amorphous InGaZnO4 (cooled at 3 K/ps), Zn atom (bonded to 4 O; 3.71 Å from the defect) at an O vacancy (charge 0; the missing O was bonded to 3 In and 1 Zn; nearest metals In at 1.4 Å, In at 2.0 Å, In at 2.7 Å, Zn at 2.7 Å and Ga at 3.1 Å) by LAK on r²SCAN geometries (remark: such values missed their lab check; a learned potential made the glass; it may ionize in a larger cell) → ⁶⁷Zn quadrupole coupling constant (C_Q) 17.5 MHz
EtOH adsorbed on α-quartz SiO2(0001) with 9.7 geminal silanols per nm², coverage 0.70 per nm², intact by RPA+rSE@PBEsol//r²SCAN+rVV10 (remark: the same calculation in CCSD(T)-corrected RPA+rSE missed its lab check) → adsorption energy E_ads (negative = exothermic) -0.64 eV
CH3C(CH3)O* + O* → CH3C(CH2)O* + OH* on Ru(0001) by RPBE//rev-vdW-DF2 (remark: the barrier may be too low, as DFT didn't follow the whole path) → activation energy E_a (reference: reactants adsorbed separately) 0.78 eV
wurtzite CoO(0001) with 5.7 bridging OH per nm² (a model of cobalt's native oxide), reaction OH* + aniline → NHPh* + H2O, 1.40 nm² cell, gas at 10 Pa by transition-state theory on rev-vdW-DF2//r²SCAN+rVV10 (remark: not checked against measurements; this method nearly closes the oxide's gap) → Arrhenius activation energy of the gaseous product's desorption step, 250 °C 0.67 eV, log10 k_des (k_des in s⁻¹) for the gaseous product at 250 °C 10.1
Mo(110) slab with a SiCl adsorbate layer, A = 1.12 nm² by rev-vdW-DF2 → mean formation energy per adsorbate at 3.6 per nm², referenced to SiH4(g), HCl(g) and H2(g) -2.53 eV, mean formation energy per adsorbate at 5.3 per nm², referenced to SiH4(g), HCl(g) and H2(g) -2.50 eV, mean formation energy per adsorbate at 7.1 per nm², referenced to SiH4(g), HCl(g) and H2(g) -2.48 eV, mean formation energy per adsorbate at 8.9 per nm², referenced to SiH4(g), HCl(g) and H2(g) -2.27 eV, mean formation energy per adsorbate at 10.7 per nm², referenced to SiH4(g), HCl(g) and H2(g) -2.13 eV
otherwise hydrogen-saturated 2×1 silicon (001) surface, loss peak (mostly the symmetric Ge-H stretch of GeH3 bonded to Ge) in the infrared difference spectrum (after less before, reacting groups only, field normal to the surface, 20 cm-1 line width) of the step GeH3* → GeH* + H2(g) (at the two atoms of one dimer (Ge-GeH3 and Ge-H)), simulation cell of 2.4 nm² by r²SCAN+rVV10 (remark: the product may have lower forms) → harmonic frequency 2125 1/cm
amorphous HfO2 with 6.7 OH per 100 Å² of surface, reaction O-H* + Hf(MeCp)2Me(OMe) → O-Hf(MeCp)2(OMe)* + CH4 (Hf(MeCp)2Me(OMe) = methoxo(methyl)bis(methylcyclopentadienyl)hafnium) at a full inhibitor layer of aniline (bound by aniline + OH* → C6H6N* + H2O; 4.2 per nm²), less one molecule per cell,, 1.19 nm² periodic slab, gas held at 10 Pa by transition-state theory on ωB97M-V//r²SCAN+rVV10 (remark: not checked against measurements; a surface atom is drawn up, over an unknown barrier; an unconfirmed saddle; one patch of a glass that a learned potential made; with estimated vibrations) → decadic logarithm of the rate coefficient in s⁻¹ for reaction out of the adsorbed state at 250 °C -14.2
a-Al2O3 surface, F surface density 7.2 nm⁻², ligand transfer F* + TiCl4 → Cl* + TiFCl3, which hands Cl to a top Al atom (originally bonded to 2 O and 2 F), cell area 1.11 nm² by ωB97M-V//r²SCAN+rVV10 (remark: not checked against measurements; one patch of a glass that a learned potential made; the surface is metastable, as it has a lower form) → E_ads before reaction (negative = bound) -1.02 eV, reaction energy from the separated reactants to the separated products -0.03 eV, reaction energy with products still adsorbed, relative to the separated reactants -0.96 eV, E_des of the gaseous product 0.93 eV
β-Si3N4(0001) covered with NH2 (6.0 nm⁻²) and NH (6.0 nm⁻²), band of the rock of NH2 bonded to Hf and Si (mixed with the twist of NH2 bonded to Hf and Si; one mode per cell) at the reacting site after the step N-H* + Hf(OMe)4 → N-Hf(OMe)3* + MeOH, simulation cell of 1.5 nm² by DFT-PBEsol (remark: such values missed their lab check in r2SCAN+rVV10; the product may have lower forms; less sure, as it couples to atoms that were held) → harmonic frequency 832 1/cm
Cu (111), bare, reaction Hf(NMe2)4 → C8H23HfN4* + H* (by C-H scission; Hf(NMe2)4 = tetrakis(dimethylamido)hafnium) at a full inhibitor layer of diethyl sulfide (bound by Et2S → C4H9S* + ½ H2; 2.7 per nm²), 1.48 nm² periodic slab, gas held at 10 Pa by transition-state theory on rev-vdW-DF2//r²SCAN+rVV10 (remark: not checked against measurements; the inhibitors move aside, over an unknown barrier; with estimated vibrations) → E_a(from adsorbed state, 250 °C) in the Arrhenius rate law 1.67 eV, decadic logarithm of the rate coefficient in s⁻¹ for reaction out of the adsorbed state at 250 °C -6.2, log10 of the reactive sticking coefficient at 250 °C -20.2
reaction TaH3Cp2* → TaH3(Cp)* + (Cp)* on Si-terminated TaSi2(10-12) by optB88-vdW//rev-vdW-DF2 (remark: this method puts whole depositions too far uphill; the surface itself rearranges) → ΔE_rxn (species adsorbed separately) -0.94 eV